KAs2 (space group C2/m), (110) surface, 13.7 Å film / r2SCAN+D3(BJ)-ATM (remark: doubtful: it includes the strain energy of another functional's geometry) / γ_surf 0.56 J/m²
LiAlO2 (space group I41/amd), (110) surface, 8.2 Å film / MACE-MPA-0 (machine-learned potential) / γ_surf 1.72 J/m²
(110)-oriented MoV2 surface (space group #139), thickness t = 12.8 Å / mBEEF (remark: doubtful: it includes the strain energy of another functional's geometry) / γ_surf 2.68 J/m²
(001)-oriented FeHfGe surface (space group #129), thickness t = 18.7 Å / DFT (PBEsol) / γ_surf 1.24 J/m²
(311)-oriented L12 Co3Ta surface (space group #221), thickness t = 4.3 Å / EAM (force field) / γ_surf 2.22 J/m²
(110)-oriented InNiSc2 surface (space group #123), thickness t = 4.5 Å / HSE06 hybrid DFT (remark: doubtful: it includes the strain energy of another functional's geometry) / γ_surf 1.12 J/m²
(001)-oriented Co2Rh surface (space group #129), thickness t = 10.4 Å / DFT (PBEsol) / γ_surf 2.65 J/m²
(010)-oriented Sc3SiSe2 surface (space group #71), thickness t = 10.8 Å / r2SCAN+D3(BJ)-ATM+SOC (remark: doubtful: it includes the strain energy of another functional's geometry) / γ_surf 0.82 J/m²